DFT results

DFT-r2SCAN predicts that Na₂BeH₄ [No. 70] has a density of 1.26 g/cm³, an energy above competing phases of 24 meV/atom and a cohesive energy of 2.47 eV/atom.
r²SCAN+rVV10 predicts that ThIrI [No. 164] has a density of 9.99 g/cm³, an energy above competing phases of 30 meV/atom and a cohesive energy of 6.28 eV/atom.
DFT-r2SCAN predicts that ZnSiAs₂ [No. 115] has a density of 4.71 g/cm³ and a cohesive energy of 3.20 eV/atom. When ZnSiAs2 (chalcopyrite, I-42d) is measured, the density is 4.7 g/cm³.
r²SCAN+U+rVV10 predicts that MnMo₂O₄ [No. 227] has a density of 5.92 g/cm³.
DFT-r2SCAN gives VH₂ [No. 139] a density of 4.44 g/cm³, a cohesive energy of 3.40 eV/atom and a states at Fermi level of 0.41 per eV per atom. Measurements on VH2 (Fm-3m) find a density of 4.51 g/cm³ and a cohesive energy of 3.42 eV per atom.
DFT-r2SCAN predicts that LaZrAs₄ [No. 31] has a density of 6.64 g/cm³, an energy above competing phases of 87 meV/atom, a cohesive energy of 4.53 eV/atom and a states at Fermi level of 0.46 per eV per atom.
DFT-r2SCAN gives CsKPd₂F₆ [No. 225] a density of 5.14 g/cm³ and a cohesive energy of 3.63 eV/atom.
DFT-r2SCAN gives Na₂AgHgF₆ [No. 14] a density of 5.33 g/cm³, an energy above competing phases of 27 meV/atom and a cohesive energy of 3.12 eV/atom.
DFT-r2SCAN predicts that Zr₅Sn₃O [No. 193] has a density of 7.74 g/cm³, an energy above competing phases of 13 meV/atom, a cohesive energy of 5.71 eV/atom and a states at Fermi level of 0.56 per eV per atom.
DFT-PBE predicts that CaMo₂B₆ [No. 191] has a density of 5.81 g/cm³, a cohesive energy of 6.07 eV/atom and a states at Fermi level of 0.46 per eV per atom.
DFT-r2SCAN gives Nb₇B₂C₆ [No. 164] a density of 7.60 g/cm³, a cohesive energy of 7.53 eV/atom and a states at Fermi level of 0.38 per eV per atom.
DFT-r2SCAN gives LiAgI2 [P4/mmm] a density of 5.40 g/cm³, an energy above competing phases of 37 meV/atom and a cohesive energy of 2.55 eV/atom.